C at the Σ11 (113)[1-10] symmetric tilt grain boundary in bcc Mo (interstitial, 3.04 solute atoms per nm²) was studied in PBEsol + Landauer transport (remark: the same calculation in r2SCAN missed its lab check on pure metals' clean boundaries; may not be converged), where its impurity-induced excess boundary resistance (resistance × area) equals 0.062 fΩ m², its RA equals 0.878 fΩ m², its mean electron reflection probability equals 52.5 % and its G/A (Landauer) equals 0.5976 ×10¹⁵ S/m². Within PBEsol + Landauer transport, interstitial C at the asymmetric 52.2° grain boundary (3 -4 0)/(2 -11 10) (Σ75) in fcc Cu (site ranked 50 of 70 from the most stable by a learned potential, 1.04 solute atoms per nm²) (remark: the same calculation in r2SCAN missed its lab check on pure metals' clean boundaries) is found to have an impurity-induced excess boundary resistance (resistance × area) of 0.102 fΩ m², a RA of 0.297 fΩ m², a mean electron reflection probability of 25.8 % and a G/A (Landauer) of 0.8677 ×10¹⁵ S/m². interstitial O at the asymmetric 77° grain boundary (9 -5 -4 -3)/(-3 8 -5 -7) in hcp Ru (site ranked 22 of 116 from the most stable by a learned potential, 1.09 solute atoms per nm²) was studied in r²SCAN + Landauer transport (remark: this method missed its lab check on pure metals' clean boundaries), where its impurity-induced excess boundary resistance (resistance × area) equals 0.062 fΩ m², its RA equals 0.766 fΩ m², its mean electron reflectivity seen from the (9 $\bar{5}$ $\bar{4}$ $\bar{3}$) grain equals 53.2 %, its mean electron reflectivity seen from the ($\bar{3}$ 8 $\bar{5}$ $\bar{7}$) grain equals 56.7 % and its G/A (Landauer) equals 0.7174 ×10¹⁵ S/m².